Calculated properties

DFT-r2SCAN run on BaBiY (100) (space group I4/mmm), slab thickness = 9.8 Å finished: work function = 2.9 eV
DFT-HSE06 run on Sc3TeSe (space group P21/m) finished: electronic DOS in a window of about ±0.2 eV centered on the Fermi energy = 0.497 states/eV per atom
HSE12 run on Sr2Ca2Zn3 (space group R-3m), (0001) surface, 8.8 Å film finished: calculated band gap = 0.0 eV
PET-OMat-S (machine-learned potential) run on Ba2Zn3In4Sn (space group P-4m2) finished: formation energy from the elements = -0.3 eV atom⁻¹
DFT-r2SCAN run on Cu2GeSe3 (space group Cmc21) finished: median ħω of optical transitions = 2.300 eV
DFT-PBEsol run on Si2Y, (10-11)-oriented film, approx. thickness 8 Å, Ge instead of the outermost Si finished: mean NN distance = 2.567 Å, z_max − z_min of the atomic positions = 6.570 Å, substituent–host nearest-neighbor distance in the film = 2.434 Å
DFT-HSE06 run on CaCuP2, (100)-oriented film, ≈10-Å-thick layer with the outermost Ca substituted by La, indices in the ordered crystal's lattice basis finished: electronic DOS in a window of about ±0.2 eV centered on the Fermi energy = 0.261 states/eV per atom, spin polarization near the Fermi level = 21.33 %, maximum spin magnetic moment on a single atom = 0.052 μ_B
DFT-HSE06 run on Y3Cu2Al (space group P4/mmm), (110) surface, 7.3 Å film finished: work function = 3.4 eV